Calculated properties

With PET-OMat-S+D3(BJ) (machine-learned potential), we obtain for monoclinic P4Se3S3 (#4) (remark: doubtful: it relaxed to a cell whose proportions differ from the given one's by over 8%) a cell volume per atom of 22.9 A^3/atom.